Computed values

With r2SCAN meta-GGA, we obtain for AlW7 (P4/mmm) a density of states N(E) averaged over approximately EF ± 0.2 eV of 0.539 states/eV per atom. Calculations on Cr3Ni5 (Cmmm) with DFT (PBEsol) (remark: doubtful) yield a density of states N(E) averaged over approximately EF ± 0.2 eV of 1.387 states/eV per atom, an electron spin polarization in an energy window around EF of 35.24 %, a largest atomic spin magnetic moment of 1.636 μB, a magnetocrystalline anisotropy energy (MAE, easy axis positive) of 0.003 meV per atom, a K_MCA (> 0 for an easy axis) of 0.043 MJ/m³ and a μ_orb of the most magnetic element of -0.009 μB. With r2SCAN meta-GGA, we obtain for hexagonal V3Ir3Ge2Si (P-62m) a density of states N(E) averaged over approximately EF ± 0.2 eV of 0.334 states/eV per atom, an electron spin polarization in an energy window around EF of 1.62 % and a largest atomic spin magnetic moment of 1.804 μB. With DFT-LDA, we obtain for orthorhombic Zr3AlN (Cmcm) a density of states N(E) averaged over approximately EF ± 0.2 eV of 0.646 states/eV per atom. With HSE06 hybrid DFT, we obtain for MoSi2-type Au2Al a density of states N(E) averaged over approximately EF ± 0.2 eV of 0.205 states/eV per atom and a mean Fermi velocity ⟨vF⟩ of 13.30 10⁵ m/s. Calculations on tetragonal FePt2Rh (I-4m2) with DFT-LDA yield a density of states N(E) averaged over approximately EF ± 0.2 eV of 1.273 states/eV per atom, a mean Fermi velocity ⟨vF⟩ of 2.740 10⁵ m/s, an electron spin polarization in an energy window around EF of 3.12 %, a largest atomic spin magnetic moment of 2.863 μB, a magnetocrystalline anisotropy energy (MAE, easy axis positive) of -0.974 meV per atom and a K_MCA (> 0 for an easy axis) of -11.52 MJ/m³. With DFT (PBEsol), we obtain for rhombohedral KSmSe2 (R-3m) a density of states N(E) averaged over approximately EF ± 0.2 eV of 2.280 states/eV per atom, a mean Fermi velocity ⟨vF⟩ of 0.515 10⁵ m/s, an electron spin polarization in an energy window around EF of 99.98 % and a largest atomic spin magnetic moment of 5.206 μB. With v2-sregTM, we obtain for Co2Ga2Se5 (P-3m1) (at 1.5 GPa) (remark: doubtful) a density of states N(E) averaged over approximately EF ± 0.2 eV of 0.236 states/eV per atom. With DFT (PBEsol), we obtain for tetragonal Lu3PdNi2 (P4/mmm) a density of states N(E) averaged over approximately EF ± 0.2 eV of 0.567 states/eV per atom. Calculations on tetragonal Sc4FeZn3 (P4/mmm) with HSEsol yield a density of states N(E) averaged over approximately EF ± 0.2 eV of 0.502 states/eV per atom. Calculations on tetragonal CaLiGa3 (I-4m2) (on the lattice of CaZnGa3) with DFT (PBEsol) yield a density of states N(E) averaged over approximately EF ± 0.2 eV of 0.350 states/eV per atom, a polycrystalline shear modulus in the Voigt-Reuss-Hill approximation of 35.74 GPa, a Hill Young's modulus EH of 88.12 GPa, a C11 of 101.5 GPa, a C12 of 19.98 GPa and a C13 of 38.23 GPa. With revTPSS, we obtain for Cd3SnS3Te (Amm2) a density of states N(E) averaged over approximately EF ± 0.2 eV of 0.130 states/eV per atom.